First-principles data

1. Al3P2As in #119: PBE+D3(BJ) atomic volume 21.1 Å^3/atom